{"compound": "Ta2NbN3", "space_group": "P-62m", "system": "+1% uniaxial strain along [0001]", "method": "DFT-PBEsol", "calculated electronic band gap [eV]": 0.00}
{"compound": "InGaAlP3", "space_group": "P3m1, no. 156", "method": "PBE0", "calculated direct gap Eg,dir [eV]": 2.720}